p(2×2) asymmetric-dimer reconstruction of clean Si(100), Cl atom (bonded to Mo, and to Si of the surface) of intact adsorbed MoO2Cl2, areal coverage of 0.85 per square nanometer by HSE06 ΔSCF on r2SCAN+rVV10 geometries (remark: its lab check passed, but had no case like this; at best metastable, as a reacted form is lower) → core-level Cl 2p3/2 binding energy (from the vacuum level of the adsorbate-free surface, calibrated to one measured line) 204.85 eV